Formula, Case, Functional, Remark, Total electron impact ionisation cross-section at 50 eV [Å²], Total electron impact ionisation cross-section at 70 eV [Å²], Total electron impact ionisation cross-section at 100 eV [Å²], Total electron impact ionisation cross-section at 200 eV [Å²], Total electron impact ionisation cross-section at 500 eV [Å²], Total electron impact ionisation cross-section at 1000 eV [Å²]
gaseous Ru(C4H6)(CO), name: (butadiene)(carbonyl)ruthenium, binary-encounter-Bethe (BEB) theory on Hartree-Fock orbitals with an ωB97M-V threshold, not checked against measurements; Hartree-Fock's electronic state may differ from DFT's, 17.1, 18.1, 17.8, 14.4, 8.61, 5.26